Calculated properties

[r2SCAN meta-GGA] a-InGaZnO4 (cooling rate 3 K/ps), O atom (bonded to 3 In and 1 Ga; 2.78 Å from the defect) at an O vacancy holding two H (charge +2; as one H on metal and a hydroxyl; the missing O was bonded to 3 Ga; nearest metals Ga at 1.6 Å, Ga at 2.1 Å, Ga at 2.7 Å, Ga at 2.9 Å and In at 3.4 Å) (remark: such values missed their lab check; a learned potential made the glass; includes a lasting rearrangement of the glass): C_Q(¹⁷O) = 2.66 MHz, ηQ = 0.75